Computed values

DFT (PBEsol) gives substitutional Pt on the Ni site (12-fold site) in ZrNi$_{5}$Si in #123 (1 in 20) an electronic density of states near the Fermi level (within about 0.4 eV) of 0.332 states/eV per atom.

r2SCAN meta-GGA predicts that FeOs$_{3}$In$_{12}$ in #38 has an orientationally averaged effective hole mass (harmonic average) of 0.747 m_0, an optical transition energy (median) of 2.830 eV and an enthalpy of mixing ΔH$_{mix}$ from the P42/mnm end members OsIn$_{3}$ and FeIn$_{3}$ of 2.688 meV per atom.